Q: What does r²SCAN give for W2Al (space group P-3m1)?
A: The G is 106 GPa and the Young's modulus E is 277 GPa.

Q: What does HSE06 give for Cu2BeSiS4 (space group I-42m, tetragonal)?
A: The calculated band-gap energy is 2.76 eV.